{"compound": "Hf2PtGa2", "space_group": "C2/m, No. 12", "system": "(100)-oriented surface, 9.0 Å film", "method": "optB88-vdW", "WF [eV]": 4.11}
{"compound": "YCuO3", "space_group": "Pbcm, No. 57", "system": "Hg-on-Cu substitution, 1 in 8", "method": "r2SCAN+rVV10", "net magnetic moment of the simulation cell (spin only) [μ_B]": 1, "highest spin moment of any atom [μ_B]": 0.231}